Q: What does RPBE//r²SCAN+rVV10 give for a neutral Pb atom on Si's site in clean Si(001)-2x1 with its in-plane lattice constant changed by −3.0% (2.22 nm² simulation cell) (remark: r2SCAN+rVV10 missed its lab check)?
A: The sixth-layer segregation energy, referenced to the ninth layer, negative if favourable is -0.05 eV.

Task: estimate the rev-vdW-DF2//r²SCAN+rVV10 result for a neutral S atom on Si's site in clean Si(001)-(2×1) surface with Ge as the topmost atomic layer (2.36 nm² simulation cell) (remark: r2SCAN+rVV10 missed its lab check; its electronic state is in doubt; may include the trapping of the dopant's carrier; the dopant has lost some of that site's bonds).
Answer: sixth-layer segregation energy, referenced to the ninth layer, negative if favourable -0.06 eV

Q: What does r²SCAN+rVV10 give for a neutral In atom on Si's site in H-covered Si(001)-2×1 (2.36 nm² cell) (remark: this method missed its lab check)?
A: The segregation energy, ninth to sixth atomic layer, negative values favorable is -0.03 eV and the segregation energy from the ninth atomic layer to the top atomic layer, with that site's H gone to the gas as ½ H2 (negative if favourable) is -0.63 eV.